First-principles data

1. (101) surface of α-cristobalite SiO2 with 4.9 chlorine atoms per square nanometer, etch step (*O)3SiCl + HF(g) + H2O(g) → (*O)2SiClF + *OH + H2O(g) (HF breaking the Si-O back bond, with H2O as the proton's relay), 1.63 nm² slab model: rev-vdW-DF2//r²SCAN+rVV10 (remark: r2SCAN+rVV10 missed its lab check on barriers; a better way to the gas may need less) ΔE_overall (maximum of later-state minus earlier-state energy, incl. desorption) 1.36 eV
2. diffusion of subsurface B toward the Cu(110) surface, 1.8 B nm⁻², initial state: lowest-energy site 2.15–4.3 Å deep, final state: lowest-energy site ≤ 2.15 Å deep: RPBE on rescaled rev-vdW-DF2 geometries (remark: not checked against measurements) overall ΔE‡ (no ZPE correction) 0.48 eV